Computed values

Formula	Symmetry	Method	Result
hexagonal Ti4SnSiN2	P-6m2	r2SCAN	calculated band gap 0.00 eV
tetragonal La2Pt3CuGe4	P-4m2	r2SCAN	interband ε2 (0.5 eV) 56; interband ε2 (0.75 eV) 36; interband ε2 (1 eV) 25; interband ε2 (1.25 eV) 21; interband ε2 (1.5 eV) 17; interband ε2 (2 eV) 11
Tl2TcI2Br4	C2/m	r²SCAN+rVV10	field gradient Vzz (I) 38.6 ×10²¹ V/m²; field gradient's asymmetry (I) 0.00; quadrupole coupling size (I) 642 MHz; highest NQR line (I) 193 MHz
monoclinic LaRhBi2	C2/c	r²SCAN+rVV10	mean interband ε2 from 800 to 2500 nm 29